Within HSE06, W<sub>5</sub>NbMo<sub>2</sub> (Cmmm) (keeping the Ta<sub>2</sub>NbW<sub>5</sub> lattice) is found to have a calculated VBM–CBM gap of 0.00 eV. Within r2SCAN+D3(BJ), C4Cl3CoO4Si (R3) (at 1.5 GPa) is found to have an average volume per atom of 16.9 Å^3/atom. Within PBEsol, Cu<sub>7</sub>Co (Fm-3m) (remark: not the ground state; without LO-TO splitting) is found to have a highest phonon wavenumber at q = 0 (without LO–TO splitting) of 275 cm^-1. KNbS3 (Amm2) was studied in r2SCAN (remark: doubtful: it relaxed to a cell whose proportions differ from the given one's by over 8%), where its average volume per atom equals 25.0 Å^3/atom.